Formula  Symmetry  System  Theory  Remark  Substitution energy [eV]
Zr2Si  I4/mcm  Sc substituting for Zr, 1 in 16  LDA  doubtful: it includes the strain energy of another functional's geometry  0.4